Simulation summary

Na2TiO2F (C2/m) | r²SCAN+U shifted to the HSE06 gap | refractive index extrapolated to infinite wavelength: 1.78 | ε∞: 3.19 | n(589 nm): 1.86 | optical birefringence (λ → ∞): 0.142 | birefringence Δn at 589 nm: 0.248 | direct-transition absorption onset at α = 1 × 10⁴ cm⁻¹: 2.51 eV
orthorhombic Rb₂NaCrOF₅ (Fmm2, #42) | r²SCAN+U shifted to the HSE06 gap | refractive index extrapolated to infinite wavelength: 1.57 | ε∞: 2.48 | n(589 nm): 1.60 | optical birefringence (λ → ∞): 0.168 | birefringence Δn at 589 nm: 0.183 | direct-transition absorption onset at α = 1 × 10⁴ cm⁻¹: 2.66 eV